[DLPNO-CCSD(T)/CBS//B3LYP-D4 plus ωB97M-V/SMD solvation with no outer waters and a literature proton hydration energy] aqueous deprotonation step [PO₂(OH)₂]⁻ → [PO₃(OH)]²⁻ + H⁺ (remark: the same calculation in ωB97M-V/SMD missed its lab check; the method's mean absolute error on like measurements is 4.4 log units): acid dissociation exponent at 25 °C = 13.8